{"formula": "(001) double perovskite NaPr2IrO6 surface", "case": "outermost layer 1.5 O (out of 2 O), subsurface NaIr, from the bulk band edges", "xc": "HSE06", "remark": "4f levels left out", "ionization potential [eV]": 5.8}